BLYP run on Ti₆BP₂ (101̄0) (space group P6̄2m), film thickness 16.9 Å finished: work function φ = 2.93 eV
HSE06 run on Cr₃N₂ (0001) (space group R3̄c), film thickness 4.7 Å finished: work function φ = 5.65 eV
HSE06 run on WMo2O6 (space group P42/mnm), (100) surface, 9.8 Å film finished: work function φ = 6.30 eV
r2SCAN run on Zr₄N, (110) slab, around 11 angstroms thick, outermost zirconium swapped out for hafnium finished: work function φ = 3.27 eV
HSEsol run on GaPt₂Zr₂ (1 0 0) (space group C2/c), film thickness 17.7 Å finished: work function φ = 3.94 eV
r²SCAN+SOC run on Hf2VC3 (space group I4/mmm), (001) surface, 13.3 Å film finished: work function φ = 3.56 eV
r2SCAN run on UPt3 (space group P63/mmc), (10-10) surface, 9.8 Å film (remark: doubtful: the cell isn't fully relaxed) finished: work function φ = 3.72 eV
PBEsol run on Sr2NiO3Cl (space group P4/nmm), (100) surface, 3.8 Å film finished: work function φ = 4.95 eV
r2SCAN run on RuTa₅ (1 0 0) (space group C2/m), film thickness 14.5 Å finished: work function φ = 4.01 eV
PBEsol run on Au₄Y₂Mg₃ (101̄0) (space group P3̄m1), film thickness 16.4 Å (remark: doubtful: the cells may differ in a second way, such as a distortion that only some of them made, so their differences needn't come from the stated change) finished: work function φ = 3.46 eV
PBEsol run on NiLi₂O₂, (0001) slab, around 10 angstroms thick, outermost lithium swapped out for silver finished: work function φ = 4.87 eV
r²SCAN+SOC run on Sc5Ag4In (space group P4/mmm), (110) surface, 7.2 Å film finished: work function φ = 3.66 eV
optB86b-vdW run on Rh₂Ge, (100) slab, around 11 angstroms thick, outermost rhodium swapped out for iridium finished: work function φ = 4.89 eV
mBEEF run on Y₂MgSe₃ (1 0 0) (space group I4/mmm), film thickness 7.9 Å finished: work function φ = 3.26 eV
PBEsol run on Cu₅Rh (101̄0) (space group R32), film thickness 7.6 Å finished: work function φ = 4.61 eV
rev-vdW-DF2 run on PdLaSb₂, (100) slab, around 9 angstroms thick, outermost antimony swapped out for bismuth finished: work function φ = 3.80 eV
PBEsol run on Ga₃PtBa (1 0 0) (space group I4mm), film thickness 13.4 Å finished: work function φ = 3.55 eV
r2SCAN run on Mo2Al (space group P-3m1), (10-11) surface, 4.4 Å film finished: work function φ = 3.85 eV
r2SCAN run on Fe₆YSi₆ (101̄1) (space group P6/mmm), film thickness 11.1 Å finished: work function φ = 4.67 eV
PBEsol run on Pt3Cu (space group R-3m), (10-10) surface, 4.7 Å film finished: work function φ = 5.69 eV
HSE06 run on Ir₂YP₂ (1 0 0) (space group P4/nmm), film thickness 4.1 Å finished: work function φ = 4.35 eV
HSE06 run on Co4PdAl5 (space group P4/mmm), (110) surface, 7.9 Å film finished: work function φ = 4.73 eV
vdW-DF3-opt2 run on La₄Ba₂As₃N₂ (1 0 1) (space group I4/mmm), film thickness 4.8 Å finished: work function φ = 2.42 eV
PBEsol run on FrAgF5 (space group C2/m), (100) surface, 4.4 Å film finished: work function φ = 8.21 eV
HSE06 run on Co2PdNi (space group P-6m2), (11-20) surface, 5.1 Å film (remark: doubtful: the cells may be in different spin or electronic states, so their differences needn't come from the stated change) finished: work function φ = 4.35 eV
r2SCAN run on Sc2TiAs3 (space group I4/mmm), (110) surface, 5.3 Å film finished: work function φ = 3.96 eV
r²SCAN+SOC run on SnHfSc (1 0 0) (space group P4/nmm), film thickness 12.5 Å finished: work function φ = 3.81 eV
r²SCAN+D3(BJ)+SOC run on Sc2PAs (space group R-3m), (11-20) surface, 5.6 Å film finished: work function φ = 4.30 eV
HSE06 run on Pt₂GdSi₂ (1 0 0) (space group P4/nmm), film thickness 4.2 Å finished: work function φ = 4.28 eV
AM05 run on AuPt₃ (1 1 0) (space group Pmmm), film thickness 11.4 Å finished: work function φ = 5.63 eV
r2SCAN run on SnSc₂O₂ (1 0 0) (space group I4/mmm), film thickness 3.6 Å (remark: doubtful) finished: work function φ = 4.69 eV
BLYP run on Hf2NiGe2 (space group C2/m), (010) surface, 3.9 Å film finished: work function φ = 4.04 eV